{"compound": "diffusion of Mo atoms in bulk Mo", "method": "r²SCAN+rVV10", "remark": "the same calculation in r2SCAN missed its lab check", "migration barrier of the Mo self-interstitial [eV]": 0.07}